Calculated properties

fully OH- and H-capped GaAs(110), with one OH atop each uppermost Ga and one H atop each uppermost As, etch step *Ga + *AsH + HF(g) + H2O(g) → *Ga-F + *AsH-H + H2O(g) (HF splitting its H-F bond over Ga and AsH, with H2O as the proton's relay), simulation cell with a 1.35 nm² cross-section parallel to the surface | r2SCAN+rVV10 (remark: the surface is metastable, as it has a lower form) | bond length of the newly formed Ga–F bond in the product state: 1.81 Å | bond length of the newly formed As–H bond in the product state: 1.50 Å